Simulation summary

TiHf2S2Se4, Bi_S center in a sheet, substituted fraction x = 1/6 / r2SCAN meta-GGA / work function: 5.42 eV
rhombohedral ordered Cd0.2Hg0.4Zn0.4Se in R3m / HISS / computed smallest direct gap: 1.119 eV / hole mass (harmonic mean over directions): 0.232 m_e